r2SCAN+rVV10 gives AuCu3-type TmIn3(100) with a cubic ZrN(100) overlayer, coincidence cell 2 a work of separation W_sep of 1.53 J m-2, a smallest cross-interface atomic separation of 2.90 Å and a Φ(ZrN) − Φ(TmIn3) of -2.15 eV.
r2SCAN+rVV10 gives hexagonal Pt2Ge(10-11) with a hexagonal Mg(10-11) overlayer, coincidence cell 2 a work of separation W_sep of 3.21 J m-2, a smallest cross-interface atomic separation of 2.54 Å and a Φ(Mg) − Φ(Pt2Ge) of -1.26 eV.